We ran DFT-LDA on substitutional molybdenum on the rhenium site in rhenium nitride tetrachloride (No. 79) (1 in 4) (remark: doubtful: the moment doesn't fit the electron count, so bands are partly filled on this k-mesh) and found that its total magnetic moment per cell is 0.802 μB and its largest atomic spin magnetic moment is 0.154 μB. When neutral silicon on the germanium site in ordered Sn0.25Ge0.125Si0.625 (No. 160) (32-atom cell, from the pure elements) is calculated with MACE-MPA-0 (machine-learned potential), the defect formation enthalpy ΔHf is 0.0 eV. When Cu2In2HfSnO8 (No. 44) is calculated with MACE-MPA-0 (machine-learned potential), the formation energy is -1.6 eV per atom. When LuCuNI(11-20) surface (No. 156) (5.6 Å film) is calculated with HSEsol, the CBM depth below vacuum is 2.5 eV. When YAl3P3N (No. 8) is calculated with MACE-MPA-0 (machine-learned potential), the shear modulus (VRH average) is 24.22 GPa, the VRH-averaged elastic modulus E is 66.26 GPa, the highest zone-center phonon frequency of the computed cell is 583.6 cm-1, the formation energy referenced to the Cm phases of YAl3N4 and YAl3P4 is -67.66 meV/atom, the ν (Hill average) is 0.368 and the vL (polycrystal) is 6.322 km/s. When FeRu3(0001) surface (No. 194) (10.4 Å film) is calculated with RPBE (remark: doubtful: it includes the strain energy of another functional's geometry), the surface formation energy is 2.5 J m⁻². When neutral tellurium on the bismuth site (site 3 of 4) in ordered Bi2Se1.5Te1.5 (No. 8) (30-atom cell, from the pure elements) is calculated with r²SCAN+D3(BJ), the defect formation enthalpy ΔHf is 1.5 eV. When a free-standing 2D crystal of 3R-MoSSe (2 layers) is calculated with r2SCAN meta-GGA (remark: doubtful), the CBM depth below vacuum is 5.0 eV.